Calculated properties

Formula, Case, Theory, Remark, Forward activation energy from the Arrhenius equation at 250 °C [eV], log10 of the forward rate coefficient in s⁻¹ at 250 °C, "lg(k_rev/s⁻¹), T = 250 °C", EA (Arrhenius) for volatile product desorption at 250 °C [eV], "lg(k_des/s⁻¹) for gaseous product desorption, T = 250 °C"
amorphous Al2O3 with 7.2 OH per nm², "reaction C6H13S* + H* → HexSH at a full inhibitor layer of hexanethiol (bound by HexSH + OH* → C6H13S* + H2O; 4.5 per nm²), 1.11 nm² cell", transition-state theory on HSE06-D3(BJ)//r2SCAN+rVV10, r2SCAN+rVV10 missed its lab check on layers' densities and losses; one patch of a glass that a learned potential made; the slab has a lower form, 0.96, 4.1, 5.9, 1.32, 6.6